Calculated properties

triclinic Ag1 Cu1 F3 (P-1) / DFT (r2SCAN) / occupation n_4d per Ag atom 10 / DOS-weighted average of E − E_VBM over occupied Ag 4d states -0.92 eV / occupation n_3d per Cu atom 9.1 / DOS-weighted average of E − E_VBM over occupied Cu 3d states -1.97 eV / occupation n_2p per F atom 5.7 / DOS-weighted average of E − E_VBM over occupied F 2p states -4.31 eV
tetragonal Cu2 Fe1 S4 Si1 (I-42m) / DFT (r2SCAN) / DOS-weighted average of E − E_VBM over occupied S 3p states -4.29 eV
tetragonal N1 Ni2 Si2 Sr1 (I4/mmm) / DFT (r2SCAN) / bare conduction-electron plasma energy Ep 3.91 eV / minimum principal-axis bare plasma energy ħω_p,min 2.64 eV / lowest plasmon energy 16.33 eV / plasmonic FOM (−Re ε/Im ε) at 633 nm 0.13 / fraction of incident sunlight absorbed by an opaque specimen 47 % / T_vis of a 10 nm film 51 %
orthorhombic Ca1 Ge2 Sr1 (Pmc2_1) / DFT (r2SCAN) / CIELAB lightness L* 73 / colour parameter a* -7 / b* coordinate in CIELAB colour space 4 / chroma (C*ab) 8
hexagonal Ag3 Ca1 (P6_3/mmc) / DFT (r2SCAN) / bare conduction-electron plasma energy Ep 6.16 eV / minimum principal-axis bare plasma energy ħω_p,min 5.96 eV / lowest plasmon energy 3.62 eV / energy width of the transparent range above the plasmon 0.00 eV / plasmonic FOM (−Re ε/Im ε) at 633 nm 3.8 / fraction of incident sunlight absorbed by an opaque specimen 14 %
tetragonal As2 Nb1 Ni9 (P4/mmm) / DFT (r2SCAN) / volume-specific absorption cross-section σ_abs/V of a small sphere in H₂O (400–700 nm) 12 μm²/μm³ / volume-specific absorption cross-section σ_abs/V of a small sphere in H₂O (700–1350 nm) 2.9 μm²/μm³
hexagonal Be1 La3 S7 V1 (P6_3) / DFT (r2SCAN) / me* (∥ ab) 10 m0 / c-axis electron effective mass 0.96 m0
tetragonal Cu1 Fe1 Pd2 (I4/mmm) / DFT (r2SCAN) / distance between the nearest iron and palladium atoms 2.63 Å / distance between the nearest palladium and copper atoms 2.63 Å
C14H10N2Se (C2/c) / r2SCAN+rVV10 / energy spacing of the two uppermost valence bands 0.00 eV
cubic B3 Fe10 Ga1 (Fm-3m) / DFT (r2SCAN) / saturation magnetic polarisation Js 1.82 T / spin polarization P at the Fermi energy -26 %
monoclinic Au4 Hf1 In1 (C2/m) / DFT (r2SCAN) / occupation n_5d per Hf atom 3.1 / EF-referenced center of mass of the occupied Hf 5d partial DOS -3.44 eV / occupation n_5d per Au atom 9.6 / EF-referenced center of mass of the occupied Au 5d partial DOS -5.23 eV / occupation n_5s per In atom 1.3 / EF-referenced center of mass of the occupied In 5s partial DOS -6.09 eV
tetragonal Ag4 Sn3 Sr2 Zn1 (P-4m2) / DFT (r2SCAN) / Re(ε) at 633 nm -8.6 / imaginary part of the dielectric constant at a wavelength of 633 nm 12